First-principles data

When LiMoN2 in R3m is calculated with r2SCAN (remark: the magnetic order is undecided), the largest atom-resolved magnetic moment is 0.11 μB, the μ0M is 0.08 T, the magnitude of the spin polarisation of the Fermi-level density of states is 30 % and the magnetic energy difference ΔE = E_other − EFM (lowest-energy other order) is 3.2 meV per magnetic atom. When CaIn6Sn in Fm-3m is calculated with r2SCAN, the ΔHf is -0.2 eV atom⁻¹. We ran r2SCAN on TiRhPt2 in P4/mmm and found that its density is 15.36 g/cm³, its formation energy with respect to competing phases is -8 meV/atom, its atomisation energy per atom is 6.27 eV atom⁻¹ and its DOS at EF is 0.65 per eV per atom. We ran r2SCAN on HfMoSi in Pnma and found that its net spin moment is 0.0 Bohr magnetons per atom. We ran r2SCAN on Zr2Ti3Tc2Zn in P4/mmm and found that its density is 7.12 g/cm³, its atomisation energy per atom is 5.24 eV atom⁻¹ and its DOS at EF is 0.968 per eV per atom. We ran r2SCAN on NaTa(BO3)2 in R-3c and found that its ΔHf is -2.7 eV atom⁻¹. We ran r2SCAN+rVV10 on Cs3Sn2Br7 in I4/mmm and found that its wavenumber of the softest optical phonon is 17 cm⁻¹, its frequency of the highest optical mode at the Γ point (LO–TO splitting included) is 163 cm⁻¹ and its ν(Cs) for oscillation in unison with its own images is 42 cm⁻¹. When K2ZrP2 in Ibam is calculated with DD-r2SCANH with spin-orbit coupling, the offset of the lowest direct gap above the band gap computed with DD-r²SCANH is 0.02 eV. We ran isotropic Eliashberg theory in PBEsol on RbBiO3 in Pm-3m and found that its isotropic Migdal–Eliashberg critical temperature is 9.4 K. When CdSiAs2 (I-42d) is measured, the band gap is 1.55 eV (chalcopyrite). We ran G0W0@r2SCAN on chalcopyrite cadmium silicon diarsenide (start: r²SCAN) and found that its lowest direct r2SCAN+G0W0 bandgap is 1.58 eV and its difference between the direct and fundamental band gaps (G0W0 from r2SCAN) is 0.00 eV. We ran r2SCAN, harmonic on NaAcPo2 in R-3m (element: Na) and found that its lowest Γ-point optical phonon frequency (r2SCAN, negative if imaginary) is 65 cm⁻¹, its largest vibrational wavenumber at the Brillouin-zone centre (r2SCAN, LO shift omitted) is 131 cm⁻¹, its lowest wavenumber of the cell-doubling phonons calculated with r2SCAN (negative if imaginary) is 21 cm⁻¹, its frequency of the leading phonon instability in r²SCAN (negative, 0 if no mode is unstable) is 0 cm⁻¹, its maximum phonon energy ħω_max (r²SCAN) is 149 cm⁻¹ and its mean phonon wavenumber at the r²SCAN level is 77 cm⁻¹. We ran r2SCAN on half-Heusler LiCdAs in F-43m and found that its density is 5.22 g/cm³, its formation energy with respect to competing phases is -73 meV/atom and its atomisation energy per atom is 2.43 eV atom⁻¹. When NaCaTaS4 in Pnma is calculated with HSE06, the theoretical minimum vertical gap between the valence and conduction bands is 3.66 eV. We ran r2SCAN+rVV10 on K2CaHg in Pbcm and found that its V/N is 51 A^3/atom. When NbSe2I2 in C2/m is calculated with r2SCAN+rVV10, the lowest Γ-point optical vibrational wavenumber is 50 cm⁻¹ and the frequency of the highest optical mode at the Γ point (LO–TO splitting included) is 340 cm⁻¹. We ran r2SCAN+rVV10 on AcN (actinium mononitride) in R3m and found that its net spin moment is 0.0 Bohr magnetons per atom.